Computed values

1. amorphous InGaZnO4 of low density (5.24 g/cm³), hydroxyl's O at an O vacancy holding two H (charge +2): LAK ΔSCF on r2SCAN geometries (remark: a learned potential made the glass; without the cell's charged background, about 0.2 eV higher per unit of positive charge; some sites include a lasting rearrangement of the glass) average O 1s chemical shift from the mean oxygen binding energy in the defect-free film (8 sites) 1.67 eV, lowest of 8 site-resolved oxygen 1s binding-energy shifts, with the oxygen mean in the defect-free film taken as zero 1.01 eV, E<sub>b</sub>(O 1s, highest of 8 sites) − E<sub>b</sub>(O 1s, defect-free film mean) 2.45 eV